DFT results

rigid-ion Morse (force field) run on ordered Sn0.25Si0.75O2 (C2) finished: lowest zone-centre optic mode frequency (negative when imaginary) = 87.42 cm^-1
GGA-PBEsol run on Sn2Si4C3Ge3 (Cm), +1.2% biaxial strain in the (010) plane (remark: doubtful) finished: electronic DOS in a window of about ±0.4 eV centered on the Fermi energy = 0.194 states/eV per atom
r²SCAN run on NbMnB4 (Pmmm) finished: electronic DOS in a window of about ±0.4 eV centered on the Fermi energy = 0.332 states/eV per atom, highest spin magnetic moment among all atomic sites = 3.059 μ_B
GGA-PBEsol run on vacancy-ordered double perovskite Cs2TeCl6 (Fm-3m), -1.5% uniaxial strain along [110], other dimensions held (remark: doubtful) finished: CBM effective mass = 0.60 mₑ